Within r²SCAN+D3(BJ), monoclinic C2H5N7O4 (space group P21/c, #14) (at 0.5 GPa) is found to have a largest N–ligand distance in the first coordination shell of 1.397 Å and a relative volume variation of -2.407 %. Within HSE06 hybrid DFT, orthorhombic Sc3InAl2N6 (space group Amm2, #38) (-1.2% uniaxial deformation along [010]) is found to have a largest N–ligand distance in the first coordination shell of 2.364 Å and a mean strain normal to the load axis of 0.322 %. Within HSE06+D3, triclinic C10H8BCl2N2 (space group P-1, #2) (at 1 GPa) is found to have a largest N–ligand distance in the first coordination shell of 1.513 Å and a relative volume variation of -6.825 %. monoclinic C2N2O6S2 (space group C2/c, #15) (at 6 GPa) was studied in r²SCAN+D3(BJ), where its largest N–ligand distance in the first coordination shell equals 1.276 Å and its relative volume variation equals -17.87 %. Within HSE06 hybrid DFT, monoclinic Cd2TaN3 (space group C2/m, #12) (+2.4% uniaxial deformation along [100]) is found to have a largest N–ligand distance in the first coordination shell of 2.505 Å and a mean strain normal to the load axis of -0.684 %. anosovite-type Ta3N5 (+3% uniaxial deformation along [100]) was studied in r2SCAN meta-GGA, where its largest N–ligand distance in the first coordination shell equals 2.259 Å and its mean strain normal to the load axis equals -1.006 %. Within r²SCAN+D3(BJ), C6H12AgN2O8 (space group P-1) (+1.2% biaxial strain in the (001) plane) is found to have a largest N–ligand distance in the first coordination shell of 1.350 Å and a lattice strain perpendicular to the (001) planes of -1.387 %. Within HSE06+D3, C6H18N8O6S2 (space group P-1) (-1.2% biaxial strain in the (001) plane) is found to have a largest N–ligand distance in the first coordination shell of 1.024 Å and a lattice strain perpendicular to the (001) planes of 0.751 %. Within r²SCAN+D3(BJ), triclinic C12H14Cl4N4O2Pt (space group P-1, #2) (at 3 GPa) is found to have a largest N–ligand distance in the first coordination shell of 1.027 Å and a relative volume variation of -11.78 %. Within r²SCAN+D3(BJ), thiourea (CH4N2S) phase VI (at 3 GPa) is found to have a largest N–ligand distance in the first coordination shell of 1.020 Å and a relative volume variation of -13.28 %.